A neutral zinc-site vacancy (site 1 of 3) in Zn3CaF8 [Cm] (cell size N_atoms = 36) was studied in PBEsol (remark: doubtful: the moment doesn't fit the electron count, so bands are partly filled on this k-mesh), where its net spin magnetisation per cell equals 1.156 μB and its maximum atom-resolved spin moment equals 0.116 μB.